Simulation summary

1. AlMg2CuSe4 (space group No. 31): r²SCAN+rVV10 energy of formation -1.1 eV/atom
2. Sn3IrRh2Ta3 (space group No. 44): r2SCAN meta-GGA energy of formation -0.6 eV/atom
3. MnGeO4 (space group No. 31): r²SCAN+U energy of formation -1.9 eV/atom
4. ZnCl2 (zinc(II) chloride) (space group No. 166): r2SCAN meta-GGA energy of formation -1.3 eV/atom; vs observed: ZnCl2 (phase not stated): formation enthalpy -415.05 kJ/mol (298.15 K)
5. Au7La2Sb3 (space group No. 155): r2SCAN meta-GGA energy of formation -0.6 eV/atom
6. o-yttrium manganate: r²SCAN+U+rVV10 energy of formation -3.1 eV/atom
7. CrMg3Se4 (space group No. 221): r2SCAN meta-GGA energy of formation -1.3 eV/atom
8. Al9Zr4Mg3 (space group No. 160), without spin polarization: r2SCAN meta-GGA energy of formation -0.4 eV/atom